DFT results

Calculations on AlO5SrTa in C2/c, #15 with HSE06 hybrid DFT yield a theoretical direct gap E_g^dir of 5.67 eV, a ρ of 5.86 g/cm^3 and a signed distance to the hull of all other phases (positive above) of -5 meV per atom.
With r2SCAN meta-GGA, we obtain for orthorhombic perovskite scandium chromite(001) surface a surface energy per unit area of 1.93 J m⁻².